Formula	Symmetry	System	Method	Energy relative to the P1 ordering with 50% unlike pairs [meV atom⁻¹]
ordered NiBr$_{0.5}$Cl$_{1.5}$	P1, #1	ordered P1 structure with 36% unlike-atom pairs	r²SCAN+rVV10	-0.130
Al$_2$Ga$_3$InAs$_2$Sb$_4$	P1, #1	ordered P1 structure with 36% unlike-atom pairs	PET-MAD-S 1.6 (machine-learned potential)	6.546